Simulation summary

ordered Hf0.25Zr0.75S2 (Amm2, No. 38) by SevenNet-0 (machine-learned potential) → bulk modulus 116 GPa